With HSE06 under pressure (with r2SCAN's cells and pressures), we obtain for SrIn2S4 (strontium indium sulfide) in Fddd a derivative of the minimum direct HSE06 bandgap with respect to ln V of -1.56 eV. Calculations on Pb2Hg4CdF10 in I4/mmm with HSE06 under pressure (with r2SCAN's cells and pressures) yield a derivative of the minimum direct HSE06 bandgap with respect to ln V of 0.85 eV. With HSE06 under pressure (with r2SCAN+rVV10's cells and pressures), we obtain for Cs4Cd2TeSe3 in Cm a derivative of the minimum direct HSE06 bandgap with respect to ln V of -3.22 eV. Calculations on Zn7In11Sn7P25 in P1 with HSE06 under pressure (with r2SCAN's cells and pressures) yield a derivative of the minimum direct HSE06 bandgap with respect to ln V of -5.65 eV.